Crystal	Symmetry	System	Theory	Remark	Energy of substitution [eV]
CdZn3S4	P-4m2, No. 115	Sb dopant on a Zn site (Sb_{Zn}) (site 1 of 2), 1 in 12	r²SCAN+D3(BJ)-ATM	doubtful: it includes the strain energy of another functional's geometry	3.89
Pb8SSe3Te4	R-3m, No. 166	Sb dopant on a Se site (Sb_{Se}), 1 in 6	HSE06 hybrid DFT	doubtful: it includes the strain energy of another functional's geometry	1.99
double perovskite MgLa2GeO6	-	Si dopant on a Ge site (Si_{Ge}), 1 in 4	SevenNet-l3i5+D3(BJ) (machine-learned potential)	-	-2.95
Y4CNSe2	P2/m, No. 10	S dopant on a N site (S_{N}), 1 in 4	DFT-LDA	doubtful: it includes the strain energy of another functional's geometry	-0.45
Ca2MgO3	P-3m1, No. 164	Cu dopant on a Mg site (Cu_{Mg}), 1 in 4	r2SCAN meta-GGA	-	4.95
V2CS2	R-3m, No. 166	Bi dopant on a S site (Bi_{S}), 1 in 14	vdW-DF-cx	doubtful: it includes the strain energy of another functional's geometry	1.17
SrCaInN	Cmcm, No. 63	Pb dopant on a Ca site (Pb_{Ca}), 1 in 8	r²SCAN+SOC	doubtful: it includes the strain energy of another functional's geometry	1.81
Pd2Ge	P31m, No. 157	Ti dopant on a Pd site (Ti_{Pd}) (11-fold site), 1 in 18	GGA-PBEsol	-	0.08
Hf6CuZn5	C2/m	Au substituting for Zn (site 1 of 3), 1 in 10	GGA-PBEsol	-	-0.39
Sc2SeS	P6_3/mmc, No. 194	Cl dopant on a Se site (Cl_{Se}), 1 in 8	r2SCAN meta-GGA	-	0.87
Ti3Cu4In	P4/mmm, No. 123	Sn dopant on an In site (Sn_{In}), 1 in 4	GGA-PBEsol	-	-0.24
Ca3SbBr3	Pm-3m	Sn substituting for Sb, 1 in 4	DFT-LDA	doubtful: it includes the strain energy of another functional's geometry	2.16
LaAlGe	P63/mmc	Zr substituting for La (site 1 of 2), 1 in 12	vdW-DF3-opt2	-	1.48
HfMoPt4Si6	Pm, No. 6	Al dopant on a Si site (Al_{Si}) (next to 2 Hf, 2 Mo and 2 Pt), 1 in 12	r²SCAN+D3(BJ)	doubtful: it includes the strain energy of another functional's geometry	0.58
Heusler MgNi2Sb	-	Pd dopant on a Ni site (Pd_{Ni}), 1 in 16	GGA-PBEsol	-	-0.52
Ag2AlGaTe4	I-4	Ge substituting for Al, 1 in 4	LAK	doubtful: it includes the strain energy of another functional's geometry	1.76
TiTaCo3Cu	R3m	Hf substituting for Ti, 1 in 4	r²SCAN+rVV10	-	-0.15
Si11C	P3m1, No. 156	Ge dopant on a C site (Ge_{C}), 1 in 4	BEEF-vdW	doubtful: it includes the strain energy of another functional's geometry	-2.49
Ti4CuGaN2	P-6m2	Mn substituting for Cu, 1 in 4	GGA-PBEsol	-	0.39
ZnTe	P6_422, No. 181	Be dopant on a Zn site (Be_{Zn}), 1 in 12	GGA-PBEsol	-	0.36
Ca2Pd3Zn	R-3m, No. 166	Y dopant on a Ca site (Y_{Ca}), 1 in 8	MACE-MPA-0 (machine-learned potential)	-	-0.21
L12 SnPt3	Pm-3m	rhenium atom occupying a tin lattice site, 1 in 8	OFR2	doubtful: it includes the strain energy of another functional's geometry	2.45
fluorite PuO2	-	F dopant on an O site (F_{O}), 1 in 16	SevenNet-l3i5 (machine-learned potential)	-	-0.51
BeZnS2	P-4m2	Te substituting for S, 1 in 16	r²SCAN+D3(BJ)-ATM	-	1.88